formula; space group; method; result
NiCu4Au5; P4/mmm; r2SCAN; calculated band-gap energy 0.00 eV
Cs4TlPb3F12; Im-3m; r2SCAN; "interband part of Im ε(ω) at a photon energy of 0.5 eV 0.00; interband part of Im ε(ω) at a photon energy of 0.75 eV 0.00; interband part of Im ε(ω) at a photon energy of 1 eV 0.16; interband part of Im ε(ω) at a photon energy of 1.25 eV 2.6; interband part of Im ε(ω) at a photon energy of 1.5 eV 0.96; interband part of Im ε(ω) at a photon energy of 2 eV 0.11"